Computed values

N4Sc3Zr in Cmmm, #65 | G0W0@r²SCAN (remark: a lower bound) | lifetime of holes at 2 eV by G0W0: 32.9 fs | inelastic mean free path of holes at 2 eV by G0W0: 14.6 nm
Se2Te in P-3m1, #164 | r²SCAN+rVV10 | theoretical least direct gap: 0.15 eV
LaO8V2Y in I-4m2, #119, temperature: 50 | Boltzmann equation in the hybrid HSE06 | mean lattice thermal conductivity at 50 K by the Boltzmann equation in HSE06: 77.03 W/(m K) | lattice thermal conductivity in its worst direction at 50 K by the Boltzmann equation in HSE06: 70.80 W/(m K) | ratio of the best direction's lattice thermal conductivity to the worst's at 50 K by the Boltzmann equation in HSE06: 1.26 | mean width of the phonons, as a share of their frequency, at 50 K by the Boltzmann equation in HSE06: 0.13 % | share of the lattice thermal conductivity that is tunnelling between modes at 50 K by the Boltzmann equation in HSE06: 0.01 %
S2Sc4Se3 in C2/m, #12 | r²SCAN+rVV10 | lowest plasma frequency of any direction: 2.96 eV | highest plasma frequency of any direction: 3.50 eV | plasma frequency along a: 3.11 eV | plasma frequency along b: 3.39 eV | plasma frequency along c: 3.09 eV | root-mean-square Fermi velocity: 4.67 10⁵ m/s